First-principles data

According to r2SCAN, Ca2Sn (Pnma) (600 K) has a κph of 0.79 W m⁻¹ K⁻¹, a phonon thermal conductivity of the isotopically pure crystal of 0.80 W m⁻¹ K⁻¹, a κL at 100 nm grain size of 0.69 W m⁻¹ K⁻¹, a lattice thermal diffusivity (D_lat) of 0.61 mm²/s, a CV of 1.29 MJ/(m³ K) and a heat-capacity-weighted phonon–phonon linewidth in per cent of frequency of 4.9.

According to r2SCAN, AlTaO4 (I4_1md) (600 K) has a κph of 5.0 W m⁻¹ K⁻¹, a phonon thermal conductivity of the isotopically pure crystal of 5.0 W m⁻¹ K⁻¹, a κL at 100 nm grain size of 3.8 W m⁻¹ K⁻¹, a lattice thermal diffusivity (D_lat) of 1.4 mm²/s, a CV of 3.64 MJ/(m³ K) and a heat-capacity-weighted phonon–phonon linewidth in per cent of frequency of 4.6.

According to r2SCAN, GaAsO4 (I4_1md) (300 K) has a κph of 15 W m⁻¹ K⁻¹, a phonon thermal conductivity of the isotopically pure crystal of 15 W m⁻¹ K⁻¹, a κL at 100 nm grain size of 9.4 W m⁻¹ K⁻¹, a lattice thermal diffusivity (D_lat) of 4.8 mm²/s, a CV of 3.03 MJ/(m³ K) and a heat-capacity-weighted phonon–phonon linewidth in per cent of frequency of 1.6.

According to r²SCAN+rVV10, CmHCl2 (R3m) (at 600 K) has a lattice thermal conductivity κL in the a direction of 5.6 W m⁻¹ K⁻¹, a lattice contribution to the b-axis thermal conductivity of 5.6 W m⁻¹ K⁻¹ and a lattice part of the thermal conductivity along c of 0.57 W m⁻¹ K⁻¹.

At the r2SCAN level, ScNbO4 (Pnc2) (600 K) shows a lattice thermal conductivity κL in the a direction of 4.4 W m⁻¹ K⁻¹, a lattice contribution to the b-axis thermal conductivity of 4.3 W m⁻¹ K⁻¹ and a lattice part of the thermal conductivity along c of 3.3 W m⁻¹ K⁻¹.

According to r2SCAN, Ho2SiO5 (P21/c) (at 600 K) has a κph of 1.6 W m⁻¹ K⁻¹, a phonon thermal conductivity of the isotopically pure crystal of 1.6 W m⁻¹ K⁻¹, a κL at 100 nm grain size of 1.5 W m⁻¹ K⁻¹, a lattice thermal diffusivity (D_lat) of 0.54 mm²/s, a CV of 3.04 MJ/(m³ K) and a heat-capacity-weighted phonon–phonon linewidth in per cent of frequency of 5.1.

At the r2SCAN level, Zn2GaO2N (Cmc21) (at 300 K) shows a κph of 37 W m⁻¹ K⁻¹, a phonon thermal conductivity of the isotopically pure crystal of 39 W m⁻¹ K⁻¹, a κL at 100 nm grain size of 14 W m⁻¹ K⁻¹, a lattice thermal diffusivity (D_lat) of 13 mm²/s, a CV of 2.73 MJ/(m³ K) and a heat-capacity-weighted phonon–phonon linewidth in per cent of frequency of 1.0.

At the r2SCAN level, CuFeCr4S8 (F-43m) (600 K) shows a κph of 6.4 W m⁻¹ K⁻¹, a phonon thermal conductivity of the isotopically pure crystal of 6.4 W m⁻¹ K⁻¹, a κL at 100 nm grain size of 3.8 W m⁻¹ K⁻¹, a lattice thermal diffusivity (D_lat) of 2.8 mm²/s, a CV of 2.31 MJ/(m³ K) and a heat-capacity-weighted phonon–phonon linewidth in per cent of frequency of 1.7.